{"formula": "amorphous HfF4", "case": "ligand transfer F* + SiHCl(CH3)2 → Cl* + SiHF(CH3)2, which hands Cl to a top Hf atom (originally bonded to 6 F), 1.39 nm² cell", "xc": "HSE06-D3(BJ)//r2SCAN+rVV10", "remark": "r2SCAN+rVV10 missed its lab check on barriers; one site of one small amorphous model", "Ea from the adsorbed state [eV]": 0.61, "saddle-point energy relative to the separated reactants [eV]": -0.24, "reverse activation barrier relative to the adsorbed products [eV]": 0.75, "effective barrier including desorption, defined as the largest rise from any state to a later state [eV]": 0.79}
{"formula": "layered hexagonal (held flat) GaN with Gd on 16.7% of the cation sites", "case": "clamped to the wurtzite phase's (0001) plane at +2% biaxial strain, one quasi-random Ga40Gd8N48 cell", "xc": "r2SCAN+rVV10", "effective coordination of Ga atoms": 3.3, "mean bond length of gallium atoms [Å]": 1.908, "effective coordination of Gd atoms": 4.4, "mean bond length of gadolinium atoms [Å]": 2.244, "effective coordination of N atoms": 3.0, "mean bond length of nitrogen atoms [Å]": 1.924}
{"formula": "cubic elemental silicon", "sg": "Fd-3m, #227", "case": "isotropic in-plane tensile strain, (100) orientation, out-of-plane lattice spacing optimized", "xc": "DFT-r2SCAN", "true stress averaged over the two in-plane directions at ε_biax = 0.8% [GPa]": 1.45, "true stress averaged over the two in-plane directions at ε_biax = 2% [GPa]": 3.49, "true stress averaged over the two in-plane directions at ε_biax = 4% [GPa]": 6.55, "true stress averaged over the two in-plane directions at ε_biax = 6% [GPa]": 9.21, "true stress averaged over the two in-plane directions at ε_biax = 8% [GPa]": 11.4, "true stress averaged over the two in-plane directions at ε_biax = 10% [GPa]": 13.2}
{"formula": "Co(Me-amd)2 adsorbed on Co(0001)", "case": "Me-amd: N,N'-dimethylacetamidinate", "xc": "rev-vdW-DF2", "remark": "this method missed its lab check", "Ead (negative = bound) [eV]": -3.46, "formation energy relative to Co(s), CH4(g), NH3(g) and H2(g) [eV]": 7.18}
{"formula": "zincblende SiGe", "case": "vacancy-H pair (V_Si–H_i), an ordered alloy, charge -2, spin 1/2, about Cs symmetry, nucleus: Ge with 3 Si at 2.41 to 2.47 Å and 1 H at 2.69 Å, with the most spin, mean of 2 alike", "xc": "r2SCAN on HSE06 geometries", "Voronoi spin population of the atom [electrons]": 0.188}
{"formula": "orthorhombic zirconium monosilicide", "sg": "Cmcm, #63", "case": "native Zr interstitial (Zr_i), interstitial void site, not a split interstitial, lowest-energy configuration found", "xc": "PBEsol + dilute-defect thermodynamics with r2SCAN vibrations", "remark": "not checked against measurements", "log10 ceq (per lattice site) at 400 °C, stoichiometric composition": -62.2, "lg cd at thermal equilibrium, 400 °C, +0.2 at.% Si off stoichiometry, cd per lattice site": -71.0, "lg cd at thermal equilibrium, 400 °C, +0.2 at.% Zr off stoichiometry, cd per lattice site": -46.9}
{"formula": "sublimation 1/2 Al2(C5H9O2)2(C4H9)4(s) → AlC13H27O2(g) (C5H9O2 has SMILES [O-]CC1CCCO1, C4H9 has SMILES [CH2-]C(C)C)", "case": "1 formula unit per primitive cell of the P-1 molecular crystal", "xc": "r2SCAN-D4//rev-vdW-DF2", "remark": "the same calculation in rev-vdW-DF2 missed its lab check on differences between like compounds", "magnitude of the static lattice energy (vibrations neglected) [kJ mol⁻¹]": 164.8, "Δ_subH at 298 K (approximated by static Δ_subE − 2RT) [kJ mol⁻¹]": 159.8}
{"formula": "compacted amorphous SiO2", "case": "one Cl2 molecule, single-cell bottleneck in a ring containing 10 silicon and 10 oxygen atoms, center-to-nearest-atom distance 2.14 Å in the pristine glass, closest approach 2.39 Å between Cl and O", "xc": "rev-vdW-DF2 on r2SCAN+rVV10 geometries", "remark": "not checked against measurements; the glass is a bond-switching model; for the intact gas, which may also react with the glass", "activation energy for permeation, from the gas phase to the top of the easiest path through the glass [eV]": 3.05, "diffusion barrier (highest point on the lowest-barrier path through the glass, relative to the lowest-energy site) [eV]": 2.99}
{"formula": "Al-substituted Si3Ge (P-4m2, 1.56% of Ge atoms replaced, dopant density 1.9×10²⁰ cm⁻³)", "case": "neutral dopants arranged periodically in an ordered alloy, cell fixed to the undoped r2SCAN cell", "xc": "DFT-r2SCAN", "remark": "not checked against measurements", "change in the hole Fermi energy due to spin-orbit coupling (measured down from the valence band edge, rigid-band undoped host, same hole count) [eV]": 0.035}
{"formula": "Pca2₁ HfO2 with 12.5% La on cation sites, compensated by vacancies on 3.12% of O sites", "case": "zero pressure, one Hf28La4O62 SQS", "xc": "DFT-r2SCAN", "average low-frequency dielectric constant at constant strain": 24.6, "static relative permittivity εr along the long axis a at constant strain": 23.1, "κ along b (static, fixed strain)": 24.6, "static dielectric constant parallel to the polarization axis c at constant strain": 26.1}
{"formula": "the gas-phase dissociation MoOCl2 → MoOCl + Cl", "xc": "B2GP-PLYP-D3(BJ)//ωB97X-D3(BJ)", "remark": "not checked against measurements", "ΔE_diss(0 K) [eV]": 4.44}
{"formula": "gas-phase formation of SiCl3CH2CH3 and Zn(C2H5)Cl from SiCl4 and Zn(C2H5)2 via ligand exchange", "xc": "transition-state theory with Eckart tunneling on r2SCAN-D4//ωB97X-D3(BJ)", "remark": "not checked against measurements", "log10 rate constant (cm3 molecule-1 s-1, 100 °C, high-P limit)": -27.5, "log10 rate constant (cm3 molecule-1 s-1, 200 °C, high-P limit)": -24.9, "log10 rate constant (cm3 molecule-1 s-1, 300 °C, high-P limit)": -23.2, "log10 rate constant (cm3 molecule-1 s-1, 400 °C, high-P limit)": -21.9}
{"formula": "gaseous MoCl(NH2)⁻", "case": "sextet, anion of: amidochloromolybdenum", "xc": "ωB97X-D3(BJ)", "remark": "a ground state's spin is unsure", "Mo–Cl distance [Å]": 2.484, "Mo–N distance [Å]": 2.107, "Cl-Mo-N bond angle [degrees]": 175}
{"formula": "clean GaN(10-10) surface", "case": "reaction NH3(g) → NH2* + H* (dissociative adsorption; NH2 goes to the Al atom and H to the N atom) at two bonded surface atoms (bare Al and bare N), slab model with a 1.32 nm² lateral cell", "xc": "transition-state theory on HSE06-D3(BJ)//r2SCAN+rVV10", "remark": "r2SCAN+rVV10 missed its lab check on barriers", "log10 of the rate constant in s⁻¹ from the adsorbed state at 700 °C": 9.8, "log10 of the rate constant in s⁻¹ from the adsorbed state at 900 °C": 10.4, "log10 of the rate constant in s⁻¹ from the adsorbed state at 1100 °C": 10.9}
{"formula": "Mo(110) surface covered by half a monolayer of oxygen on triply coordinated sites in a (2×1) pattern", "case": "reaction HfCl4 → HfCl3* + Cl*, surface cell area 1.12 nm², p = 10 Pa", "xc": "transition-state theory on optB88-vdW//r2SCAN+rVV10", "remark": "r2SCAN+rVV10 missed its lab check on sticking probabilities; an upper limit; no saddle was found", "log10 of net reaction events per site per second at 150 °C, disregarding competing reactions": 4.2, "log10 of net reaction events per site per second at 250 °C, disregarding competing reactions": 4.1, "log10 of net reaction events per site per second at 350 °C, disregarding competing reactions": 4.0, "log10 of net reaction events per site per second at 450 °C, disregarding competing reactions": 2.3}
{"formula": "first intermediate (INT1) of the Ga(OH)2(H2O)-OGa(OH)2(H2O) + HF2⁻ reaction in water (Ga–O bond cleavage, cluster model of Ga2O3)", "case": "3 further explicit waters, etchant at 1 mol/L, a path on which the metal first binds the new group; at this point: with the bond whole and a new group other than water on the metal", "xc": "B3LYP-D4/C-PCM", "d(Ga–O) for the bond to the leaving group [Å]": 1.889, "length of the new Ga-F bond [Å]": 1.827, "new bond–leaving group bond angle [degrees]": 105}
{"formula": "clean β-Si3N4(0001) surface", "case": "band of the antisymmetric Si-N stretch of N bonded to Hf and two Si (mixed with the Hf-N stretch of N bonded to Hf and two Si; one mode per cell) at the reacting site after the step Hf(NEtMe)4 → Hf(NEtMe)3* + NEtMe*, computational cell 1.5 nm² in area", "xc": "r2SCAN+rVV10", "remark": "not checked against measurements; the product may have lower forms", "IR intensity per cell with the field normal to the surface [km/mol]": 85}
{"formula": "amorphous phase of In-Ga-Zn-O with 3:1:1 cation stoichiometry", "case": "In atom (bonded to 4 O at 2.01 to 2.13 Å), quenched sample no. 2, free of defects", "xc": "DFT-r2SCAN", "remark": "such values missed their lab check, which had only other elements; a learned potential made the glass", "¹¹⁵In quadrupole coupling C_Q (eQV_zz/h) [MHz]": 199, "quadrupolar asymmetry parameter ηQ": 0.71}
{"formula": "Ta(NH2)Cl5* → Ta(HCl)(NH)Cl4* on the N-terminated ε-TaN(10-11) surface", "xc": "rev-vdW-DF2", "remark": "this method missed its lab check; the barrier may be too low, as DFT didn't follow the whole path", "activation energy from the adsorbed reactant [eV]": 1.86}
{"formula": "additional In atom in porous low-k organosilicate (SiCOH) containing two CH3 groups for every three Si", "case": "charge 0 e, most stable site in each amorphous cell, cell-averaged", "xc": "PBEsol on r2SCAN geometries", "remark": "not checked against measurements; the glass is a bond-switching model", "solution energy with respect to elemental bulk In [eV]": 2.30, "insertion energy relative to an isolated In atom [eV]": -0.43}
{"formula": "non-crystalline InGaZnO4", "case": "Ga atom (neighbours O at 1.83, 1.83, 1.87 and 1.88 Å; nearest metal Ga at 2.96 Å; 2.4 Å from the defect) at interstitial H (charge +1; as a hydroxyl; nearest metals Ga at 2.4 Å, Zn at 2.5 Å, Zn at 2.7 Å, Zn at 2.8 Å and Ga at 3.0 Å)", "xc": "DFT-r2SCAN", "remark": "such values missed their lab check; a learned potential made the glass", "nuclear quadrupole coupling constant C_Q of ⁷¹Ga [MHz]": 14.6, "quadrupolar asymmetry parameter ηQ": 0.61}
{"formula": "gas-phase dissociative ionization e⁻ + RuMeCl3 → RuMeCl2⁺ + Cl + 2 e⁻", "xc": "CCSD(T)//ωB97X-D3(BJ)", "remark": "not checked against measurements; some of this molecule's thresholds have a large triples correction; a ground state's spin is unsure", "minimum energy thermochemically required for the reaction at 0 K [eV]": 11.68}
{"formula": "Ti guest atoms at the symmetric (11-23)[1-100] tilt boundary of hcp Ru", "case": "Ru-site substitution, solute areal density 3.63 nm⁻²", "xc": "LAK + Landauer transport", "remark": "the same calculation in r2SCAN missed its lab check on pure metals' clean boundaries; may not be converged", "solute-induced increase in specific grain boundary resistance [fΩ m²]": 0.007, "AR [fΩ m²]": 0.664, "average reflection probability R [%]": 53.7, "Landauer conductance per unit area [×10¹⁵ S/m²]": 0.8086}
{"formula": "ZnSe", "sg": "F-43m", "case": "Cu on Zn's site at the coherent twin boundary on (111), a rotation twin, charge -1", "xc": "DFT-r2SCAN", "Q_Bader(Cu), site nearest the fault plane [e]": 0.41, "nearest-neighbour distance of Cu at the site closest to the fault plane [Å]": 2.411, "Bader charge on Cu in the bulk-like region far from the fault [e]": 0.41, "nearest-neighbor distance of Cu far from the fault [Å]": 2.409}